| Compound | Case | Theory | Remark | Adsorption energy E_ads (negative = exothermic) [eV] | Adsorption energy with respect to 1/2 O₂(g) [eV] |
|---|---|---|---|---|---|
| atomic O adsorbed on α-cristobalite SiO2(101) with 2.4 OSiMe3 and 2.4 OH per nm² | coverage 0.61 per nm² | ωB97M-V//r2SCAN+rVV10 | not checked against measurements; distant slab atoms move, so it may depend on the cell's size; one of several forms of this termination; at best metastable, as a reacted form is lower in r2SCAN+rVV10; a bond of the surface opens | -1.38 | 1.30 |